Calculated properties

## Cu2ZnIn2S5 [Cm]
HSE06 results
theoretical direct gap E_g^dir: 1.19 eV
bandgap calculated with spin–orbit coupling (SOC): 1.19 eV
density: 4.55 g/cm³
signed distance to the hull of all other phases (positive above): 12 meV atom⁻¹

## BaBi2O4 [C2/m]
HSE06 results
theoretical direct gap E_g^dir: 3.91 eV